Q: What does TM give for GaNaSe2 (I4/mcm, No. 140)?
A: The volume is 22.2 Å^3/atom.

Q: What does LDA give for AgCuBi2S2Te2 (C2)?
A: The volume is 27.9 Å^3/atom.

Task: estimate the r²SCAN result for Pb3Ge5 (Amm2, No. 38) (+0.75% biaxial strain in the (010) plane).
Answer: frequency of the lowest Γ-point optical mode (negative values denote imaginary frequencies) 25.32 cm-1

Task: estimate the optB88-vdW+U result for In2ZnSe4 (P-42m, No. 111) (+1% biaxial strain in the (001) plane).
Answer: energy difference ΔE with respect to the unstrained lattice 0.678 meV atom⁻¹ and mean in-plane stress σ∥ (positive = tensile) 0.448 GPa